Computed values

formula & system & theory & remark & NQCC C_Q for ²H [MHz] & η_Q \\
\hline
a-InGaZnO4 at a low density of 5.24 g/cm³ & H atom (of a hydroxyl; nearest O at 0.969 and 2.35 Å; its O has In at 2.12 Å (which has 5 O), In at 2.19 Å (6 O)) at an O vacancy holding two H (charge +2; as one H on metal and a hydroxyl; the missing O was bonded to 2 In and 1 Ga; nearest metals Ga at 1.8 Å, In at 2.3 Å, In at 2.4 Å, Ga at 3.2 Å and In at 3.4 Å) & HSE06 on r²SCAN geometries & such values missed their lab check, which had only other elements; a learned potential made the glass & 0.292 & 0.07 \\